First-principles data

| formula | space group | case | functional | remark | surface energy per unit area [J/m^2] |
|---|---|---|---|---|---|
| Y5Pd4Ga | P4/mmm | (110) surface, 9.8 Å film | DFT-PBEsol | - | 1.2 |
| Cu6 Ge1 Zn5 | P2/m | (001)-oriented surface, 6.4 Å thick film | hybrid DFT (HSE06) | doubtful: it includes the strain energy of another functional's geometry | 1.0 |
| Cs4 O4 Pt1 | C2/m | (010)-oriented surface, 9.9 Å thick film | DFT (r2SCAN) | - | 0.5 |
| Ir1 Sc1 Y1 Zn1 | F-43m | (110)-oriented surface, 4.7 Å thick film | optB88-vdW | doubtful: it includes the strain energy of another functional's geometry | 1.4 |